{"formula": "monoclinic HfO2", "sg": "P21/c", "case": "vacancy of Hf next to a vacancy of O, on the O site with 3 Hf neighbours at a mean 2.08 Å, net spin 2 μB at charge +2 and 1 μB at charge +1", "xc": "HISS + one-dimensional multiphonon theory with HSE06 coupling", "remark": "the host also self-traps holes; such values missed their lab check badly, and real capture can be far faster", "direct nonradiative multiphonon hole capture cross section at room temperature, initial charge state +1 [cm²]": 2.2e-17}